We ran r2SCAN on r2SCAN+rVV10 geometries on one H2 molecule in a-SiOCN (11 at.% H, Si40O40N18C10H14 supercell) (bottleneck in one amorphous cell, ringed by 11 Si, 5 N and 6 O atoms, centred 1.84 Å from the closest atom of the unperturbed matrix, shortest contact d(H–H) = 1.86 Å) (remark: not checked against measurements; the glass is a bond-switching model; one of the path's saddles is unconfirmed, so the barrier may be too low) and found that its barrier to permeation (highest point of the easiest path through the glass, relative to the free gas) is 0.09 eV and its barrier to diffusion (highest point of the easiest path through the glass, relative to the lowest site) is 0.14 eV.
We ran B2GP-PLYP-D3(BJ)//ωB97X-D3(BJ) on the H⁻ + ZrF⁺ ion-pair channel of gas-phase ZrHF under electron impact (remark: not checked against measurements) and found that its thermochemical threshold energy at 0 K is 9.09 eV.
We ran transition-state theory with Eckart tunneling on ωB97M-V//ωB97X-D3(BJ) (ωB97X-V for some structures) on the gas-phase reaction WCl5 + SiH3NHSiH3 → W(N(SiH3)2)Cl4 + HCl (second reactant: a molecular model of an imide bridge; surface modeled: silicon nitride) (remark: not checked against measurements; strong spin-orbit coupling is left out) and found that its log10 of the rate constant in cm³ molecule⁻¹ s⁻¹ (100 °C, high-pressure limit) is -19.6, its log10 of the rate constant in cm³ molecule⁻¹ s⁻¹ (200 °C, high-pressure limit) is -18.7, its log10 of the rate constant in cm³ molecule⁻¹ s⁻¹ (300 °C, high-pressure limit) is -18.1 and its log10 of the rate constant in cm³ molecule⁻¹ s⁻¹ (400 °C, high-pressure limit) is -17.6.
We ran RPBE//r2SCAN+rVV10 on the etch step (*Ge)(*Si)(*SiH)SiH + H2O2(g) → (*Si)(*SiH)SiH(OH) + *Ge(OH) (H2O2 breaking the Si-Ge back bond; Ge in place of one of the site's Si neighbours) on Si(100)-(2×1), with one H on each dimer atom (1.18 nm² cell) (remark: not checked against measurements) and found that its adsorption energy before reaction (negative if bound) is 0.15 eV and its reaction energy (from the separated reactants to the product) is -2.73 eV.
When a free-standing (11-20) film of 10 cation layers cut from wurtzite (P63mc) ZnO (with 1 HF taken up on each face per 29 Å² cell) is calculated with r2SCAN+rVV10 (remark: not checked against measurements; sensitive to the arrangement of H; the k-mesh can miss a band edge), the electron affinity (from the bulk band edge, mean of both faces) is 5.94 eV.
We ran rev-vdW-DF2 on the surface reaction CCO_ads → C2_ads + O_ads on single-crystal Mo(111) (remark: not checked against measurements) and found that its reaction energy (each species adsorbed separately) is -1.10 eV.
When the band of the symmetric N-H stretch of weakly hydrogen-bonded NH2 bonded to Si (one mode per cell) on amorphous Si3N4 with 4.3 NH2 and 4.3 NH per nm² (1.2 nm² cell) is calculated with r2SCAN+rVV10 (remark: one small patch, and a learned potential made the glass), the mean length of the stretching bonds is 1.017 Å, the Cartesian force constant between the bond's two atoms (along the bond) is 39.8 eV/Å² and the hydrogen-bond length from H to N is 2.34 Å.
When the gas-phase dissociative ionization e⁻ + TeH(NCO) → TeH⁺ + NCO + 2 e⁻ is calculated with PBE0-D3(BJ)//ωB97X-D3(BJ) (remark: not checked against measurements), the thermochemical threshold energy at 0 K is 11.48 eV.